W2VReS8 (Imm2) by rVV10 -> formation energy -0.88 eV/atom
vacancy-ordered double perovskite HfRb2Cl6 (Fm-3m) by DFT-r2SCAN -> lattice constant a 10.19 Å
Ga4Pt13Y6 (Im-3m), iridium substituting for platinum (6-fold site), 1 in 26 by DFT-r2SCAN -> substitution energy 0.67 eV
Al7Ga5 (C2/m) by DFT-HSE06 -> density of states within about 0.4 eV of the Fermi level 0.351 states/eV per atom
Ag3Ni5 (Cmmm) by vdW-DF-C09 -> density of states within about 0.4 eV of the Fermi level 1.492 states/eV per atom, spin polarisation near the Fermi level -46.66 %, largest spin moment on one atom 0.475 μB
InAgBa4 (P4/mmm) by DFT-r2SCAN -> density of states within about 0.2 eV of the Fermi level 1.152 states/eV per atom
IrTaSi (Pnma), silver substituting for tantalum, 12.5% Ag by OFR2 -> density of states within about 0.4 eV of the Fermi level 0.404 states/eV per atom
InAu2Pd (P4/mmm), neutral indium vacancy defect, 32-atom cell, from the pure elements by DFT-r2SCAN -> formation energy 1.06 eV
Zr4N3 (I4/mmm), neutral interstitial carbon atom, 35-atom cell, N-rich by DFT (LDA) (remark: doubtful: it includes the strain energy of another functional's geometry) -> formation energy -2.59 eV
AsSe2 (C2/m), sheet, 3 layers by rVV10 -> calculated band gap 0.60 eV
AlRh2Ta (I4/mmm), (100)-oriented surface, 4.0 Å film by DFT-PBEsol -> surface energy 2.49 J/m2
ScSbSeTe2, bromine substituting for selenium in a sheet, 1 in 4 by DFT-r2SCAN -> calculated widest gap near the Fermi level 1.155 eV, calculated gap between filled and empty levels 0.000 eV
VCa6O8 (Fm-3m), copper substituting for calcium, 1 in 12 by DFT-HSE06 -> net spin moment of the cell 1 μB, largest spin moment on one atom 0.495 μB
Sr6AgCu (P-31c), Pd substituting for Ag, 1 in 4 by optB88-vdW -> density of states within about 0.4 eV of the Fermi level 0.832 states/eV per atom
CaGe2O5 (P-1), W substituting for Ca, 1 in 4 by DFT-r2SCAN (remark: doubtful: the moment doesn't fit the electron count, so bands are partly filled on this k-mesh) -> net spin moment of the cell 3.092 μB, largest spin moment on one atom 1.612 μB
SnHgAg2Se2Te2 (Fmm2), bismuth substituting for tin, 1 in 4 by DFT-r2SCAN -> lattice constant a 8.787 Å, lattice constant b 8.986 Å, lattice constant c 12.71 Å, mean distance from the doped site to its 4 nearest neighbours 2.893 Å, change in volume per atom 1.058 %
CaAu2GaAl (I-4m2), (100) surface, 4.1 Å film by DFT-HSE06 -> work function 3.76 eV
HfN (P6_3/mmc), carbon substituting for nitrogen, 1 in 16 by rev-vdW-DF2 -> density of states within about 0.4 eV of the Fermi level 0.177 states/eV per atom
AlGa2As3 (I-4m2) by DFT-PBEsol -> volume 22.7 Å³/atom
ZrGa2-type Al2Ti, copper substituting for aluminum (site 3 of 3), 1 in 24 by DFT-HSE06 -> density of states within about 0.4 eV of the Fermi level 0.360 states/eV per atom
MnYbSb2 (P4/nmm), neutral manganese on the antimony site (4-fold site), 32-atom cell by LDA+U (remark: doubtful; 4f moments left out) -> net spin moment of the cell 3.655 μB, largest spin moment on one atom 4.232 μB
Ca5Ga (P4/mmm) by r2SCAN+D4 (remark: doubtful: it includes the strain energy of another functional's geometry) -> formation energy -0.14 eV/atom
ordered Mg0.75Zn0.25Pt (C2/m), calcium substituting for magnesium (next to 8 Pt and 4 Zn), 1 in 12 by PET-MAD-S 1.6 (machine-learned potential) -> substitution energy 0.68 eV
PdCs2H2 (Pnnm) by DFT-PBEsol (remark: without LO-TO splitting) -> highest zone-center phonon frequency 1758 cm-1
Ta2Nb4VN7 (P-6m2) by DFT-PBEsol -> bulk modulus 344 GPa
ordered Hg0.5Zn0.5O (R-3m), (11-20)-oriented surface, 6.4 Å film by DFT (LDA) -> electron affinity 4.79 eV
Nb5Te4 (I4/m), tin substituting for niobium (12-fold site), 1 in 15 by r2SCAN-L -> density of states within about 0.4 eV of the Fermi level 0.575 states/eV per atom
RhFe2Cr (I4/mmm), (100)-oriented surface, 3.6 Å film by DFT-HSE06 -> calculated band gap 0.00 eV
In2Au3PdCa2 (P3m1), strontium substituting for calcium (14-fold site), 1 in 8 by DFT-r2SCAN -> substitution energy 0.29 eV
Pd3Cd (Pm-3m) by mBEEF -> volume 15.8 Å³/atom
Li2UBr6 (P-31c), sheet, 2 layers by HISS (remark: not the ground state) -> largest spin moment on one atom 1.940 μB
Pd (Fm-3m), arsenic at a substitutional site, 1 in 27 by optB88-vdW -> substitution energy -0.97 eV